First-principles data

surface reaction CH3OH* + Cl* ⟶ CH3O* + HCl* on the Mo(111) slab
functional: r²SCAN+rVV10//rev-vdW-DF2
remark: the same calculation in rev-vdW-DF2 missed its lab check; freeing the products takes more than this barrier; a lower minimum lies just before the saddle; no saddle was found on the path; a reactant or product has no intact minimum
energy of the proposed path's top above the separately adsorbed reactants: 1.53 eV